DFT results

compound  symmetry  case  functional  result
double perovskite Ba2ScNbO6  Fm-3m  -  DFT-HSE06  κ$_{ph}$ at 300 K along the most thermally conductive direction, from the BTE at the HSE06 level 6.60 W/m-K
In$_{4}$La  #65  -  DFT-r2SCAN  net magnetization 0.00 μB/atom
Ga$_{3}$Ni$_{4}$Sc$_{2}$ (150)  #64  no spin  DFT-r2SCAN  workfunction 4.07 eV
Cu$_{2}$AgSbS$_{4}$  #31  -  DFT-r2SCAN  net magnetization 0.00 μB/atom
Al$_{2}$Ag$_{2}$Se$_{3}$S  #5  -  DFT-HSE06  calculated direct gap E$_{g}$^dir 2.49 eV; calculated energy gap including spin-orbit interaction 2.45 eV; theoretical density 4.68 g/cm^3; energy above the convex hull of competing phases 4 meV per atom
RuZrBiO$_{6}$  #149  temperature: 300  Boltzmann equation in the hybrid HSE06  mean relative phonon linewidth at 300 K (BTE, HSE06) 6.10 %; proportion of lattice thermal conductivity due to interband phonon tunnelling at 300 K (Boltzmann transport, HSE06) 32.09 %
MnFe4  Fmmm  -  DFT-r2SCAN  net magnetization 0.00 μB/atom
Zr4RhGa  P4/mcc  -  DFT-r2SCAN  theoretical density 7.38 g/cm^3; energy above the convex hull of competing phases 22 meV per atom; energy of cohesion 5.71 eV atom⁻¹; density of states at the Fermi level 1.38 per eV per atom
NbICl$_{3}$  #71  -  a photodiode's simulation (drift-diffusion, with HSE06's gap and AMSET on r2SCAN's bands)  photodiode cut-off frequency 0.10 GHz; product of 3 dB bandwidth and QE 0.10 GHz; J$_{sat}$ 3.4 A/cm²; photodiode quantum efficiency (QE) at 355 nm 100 %
BaTl$_{2}$Te$_{2}$  #164  temperature: 300  r2SCAN+rVV10  κ$_{L}$ along the highest-κ direction at 300 K (r2SCAN, BTE) 1.05 W/m-K; isotopically pure average lattice thermal conductivity at 300 K (r2SCAN, BTE) 0.92 W/m-K; four-phonon scattering rate of heat-carrying phonons normalized to their total rate at 300 K (Boltzmann equation, r2SCAN functional) 15.0 %; phonon mean free path at which the normalized cumulative κ$_{L}$ reaches 0.5 (BTE with r2SCAN, T = 300 K) 9.5 nm; κ$_{L}$ along a at 300 K (BTE, r2SCAN) 1.05 W/m-K; BTE-calculated b-direction phonon thermal conductivity κ$_{ph}$ at 300 K in r2SCAN 1.05 W/m-K
Hg$_{2}$MgO$_{3}$  #36  temperature: 300  DFT-HSE06  κ$_{ph}$ at 300 K along the most thermally conductive direction, from the BTE at the HSE06 level 1.11 W/m-K; average isotopically pure lattice thermal conductivity at 300 K (BTE, HSE06) 0.90 W/m-K; relative contribution of four-phonon processes to the scattering of heat-carrying modes at 300 K, from the Boltzmann transport equation with HSE06 21.5 %; thermal-conductivity-weighted median phonon mean free path at 300 K from HSE06 BTE calculations 2.6 nm; lattice thermal conductivity along the a axis at 300 K from the Boltzmann transport equation with HSE06 0.74 W/m-K; b-axis lattice thermal conductivity at 300 K (HSE06, phonon BTE) 0.84 W/m-K
Sn$_{2}$La  #65  -  Ziman's formula (on r2SCAN's electron-phonon coupling, with PBEsol's spin-orbit correction)  temperature coefficient of the phonon-limited resistivity at 300 K (r2SCAN, with any spin-orbit correction) 0.342 % per K